Simulation summary

We ran DFT-PBEsol on the hop of a single Cr impurity into an adjacent Ru vacancy in Ru in P6₃/mmc (2.7 Å jump with fractional vector 1, 1, 0) (remark: not checked against measurements) and found that its migration barrier is 1.69 eV.
We ran HSE06+rVV10 on r2SCAN+rVV10 geometries on one Ga atom on free-standing single-layer h-BN with a tetravacancy (one N and its three neighbours) where O replaces each of the 6 rim atoms (remark: the same calculation in r2SCAN+rVV10 missed its lab check) and found that its binding energy at the most stable site, relative to the free atom (positive = bound) is 0.39 eV, its saddle-point energy for permeation relative to the free atom is -0.01 eV, its energy change from an adatom on the pristine sheet to the most stable site is -0.08 eV and its saddle-point energy for permeation through the sheet, relative to an adatom on the pristine sheet is 0.30 eV.
We ran harmonic transition-state theory on r2SCAN+rVV10//rev-vdW-DF2 on the elementary step CH₂NH₂* + * → CH₂NH* + H* on TaSi₂(101̄2) with Si termination (remark: the same calculation in rev-vdW-DF2 missed its lab check on barriers; the surface itself rearranges) and found that its log10 kb (s⁻¹ per site, unit coverages) at 300 °C is 1.2.
We ran rev-vdW-DF2 on BH₃(ads) → BH₂(ads) + H(ads) on the Rh(111) surface (remark: not checked against measurements) and found that its ΔE of reaction with adsorbates at infinite separation is -0.12 eV.
When a Cl atom (bonded to Si of the surface; one of 2 alike) of reacted Cl2 (split into 2 × Cl (on Si)) on Si(100)-(2×1), with one OH and one H on each dimer, and every OH on the same side of the row (coverage 0.85 per nm²) is calculated with PBEsol ΔSCF on r2SCAN+rVV10 geometries (remark: not checked against measurements; other products may be lower), the ΔEB(Cl 2p3/2) relative to Cl-bound Cl in Cl₂ gas is -4.17 eV.
We ran r2SCAN+rVV10//rev-vdW-DF2 on the surface step CCHC(C)O* + O* → CCC(C)O* + OH* on the (110) face of molybdenum (remark: not checked against measurements) and found that its ΔE of reaction with adsorbates at infinite separation is 1.13 eV.
We ran ωB97M-V//ωB97X-D3(BJ) on the reaction Mo(PF₃)(g) + e⁻ → Mo⁻(g) + PF₃(g) (remark: not checked against measurements; a ground state's spin is unsure) and found that its thermochemical threshold Eth(0 K) is -0.57 eV.
We ran DFT (r2SCAN) on substitutional Cl at the O site in a-InGaZnO with In:Ga:Zn = 1:3:6 (at an O site originally bonded to Ga at 1.82 Å, Ga at 1.83 Å, Zn at 1.98 Å) (remark: a learned potential made the glass; not checked against measurements; one site in one model) and found that its O-vacancy filling reaction energy vs. ½Cl₂ (q_empty = 0, q_filled = +1, EF at CBM, favorable below zero) is -1.11 eV and its O-vacancy filling reaction energy vs. ½Cl₂ (q_empty = +2, q_filled = +1, EF at CBM, favorable below zero) is -1.92 eV.
We ran r2SCAN+rVV10 on one He atom in non-crystalline TiO₂ (at one cell's lowest site, centred 2.32 Å from the nearest atom of the undisturbed glass, closest contact He to O 2.40 Å, at rest) (remark: a learned potential made the glass) and found that its net charge on the He atom by Bader partitioning is -0.03 e, its max. atomic displ. (host atoms) is 0.08 angstrom and its distortion energy of the glass matrix is 0.02 eV.
We ran DFT (r2SCAN) on an O atom (bonded to 1 In and 2 Ga; 2.66 Å from the defect) at an O vacancy holding two H (charge 0; as two H on metals; the missing O was bonded to 2 In, 1 Ga and 1 Zn; nearest metals In at 1.8 Å, Ga at 2.1 Å, Zn at 2.4 Å, In at 2.4 Å and In at 3.4 Å) in amorphous In-Ga-Zn oxide (In:Ga:Zn = 2:3:1) (remark: such values missed their lab check; a learned potential made the glass) and found that its ¹⁷O quadrupole coupling C_Q (eQV_zz/h) is 5.69 MHz and its EFG tensor asymmetry is 0.33.
We ran r2SCAN+rVV10 on monoclinic (P21/c) Hf0.5Zr0.5O2 with Ce on 6.25% of the cation sites (clamped to the polar phase's (001) plane at +2% biaxial strain, in its own lowest orientation, one quasi-random Hf15Zr15Ce2O64 cell) (remark: not checked against measurements) and found that its average clamped static dielectric constant is 19.3, its low-frequency clamped dielectric constant normal to the film, long and twofold axes in-plane is 21.9, its average high-frequency dielectric constant ε∞ is 4.83, its lowest principal static dielectric constant at constant strain is 16.4, its second-largest principal static permittivity at constant strain is 19.6 and its largest principal static dielectric constant at fixed strain is 21.9.
When polar orthorhombic (Pca21) HfO2 with La on 3.12% of the cation sites, Gd on 3.12% of the cation sites and compensating vacancies on 1.56% of the O sites (stress-free, one quasi-random Hf30LaGdO63 cell, uniform polarization reversal through the tetragonal structure) is calculated with DFT-PBEsol (remark: not checked against measurements; the tetragonal structure is distorted), the energy barrier to polarisation reversal, ΔEb is 61.9 meV per formula unit, the total energy change on polarization reversal with the dopant configuration frozen is 28.5 meV per formula unit and the Psp (half the switching charge along c) is 48.9 μC/cm².
We ran ωB97M-V/SMD//B3LYP-D4 on the solution-phase oxidation by HO₂⁻ of the Si–Si linkage in SiH₂(OH)–SiH₂SiH₃ (a cluster mimicking silicon, with water as solvent) (3 further explicit waters, etchant at 1 mol/L, multistep oxidation) (remark: this method missed its lab check) and found that its maximum Gibbs energy rise from the reactants or any minimum to a later transition state at 25 °C is 23.8 kJ mol⁻¹, its log10(k_Eyring/s⁻¹) per bond at 25 °C with 1 mol/L etchant is 8.6 and its decimal logarithm of the second-order Eyring rate coefficient per bond in dm³ mol⁻¹ s⁻¹ at 25 °C and infinite dilution is 9.9.
When wurtzite AlN alloyed with Mg and Ti at 16.7% and 16.7% of the cation sites, respectively ((0001) film at -2% biaxial strain, one quasi-random Al32Mg8Ti8N48 cell) is calculated with r2SCAN+rVV10, the (Z*11 + Z*22)/2 of Al, mean, with axis 3 along c is 2.63 e, the Z*33(Al), mean, with axis 3 along c is 2.76 e, the (Z*11 + Z*22)/2 of Mg, mean, with axis 3 along c is 1.87 e, the Z*33(Mg), mean, with axis 3 along c is 2.04 e, the (Z*11 + Z*22)/2 of Ti, mean, with axis 3 along c is 3.45 e and the Z*33(Ti), mean, with axis 3 along c is 3.63 e.
We ran transition-state theory on optB88-vdW//r2SCAN+rVV10 on the reaction Hf(NMe2)4 → HfC8H24N4(H2)* (in which the surface's O-H bond parts, with what it took from the surface in brackets; Hf(NMe2)4 = tetrakis(dimethylamido)hafnium) at a full inhibitor layer of trimethoxy(propyl)silane (bound by Si(nPr)(OMe)3 + H* → SiC5H13O2* + CH4O; 1.6 per nm²) on amorphous Ta2O5 with 4.7 OH per nm² (1.27 nm² cell, gas at 10 Pa) (remark: not checked against measurements; from a constrained structure, not a true saddle; one patch of a glass that a learned potential made; the slab has a lower form; the top may be a constrained point on the way into the layer; with estimated vibrations) and found that its log10[k(250 °C)/s⁻¹] for the adsorbed precursor state reacting is -2.7.
We ran hybrid DFT (HSE06) on v_O-Si_Ga in InGaZnO₄ in P2/m (with its cations ordered, in its lowest form at each charge) (remark: the pair may not be bound; its two charges lie on unlike sites or axes; not checked against measurements) and found that its trap level Et − Ev (3+/+) is 2.29 eV.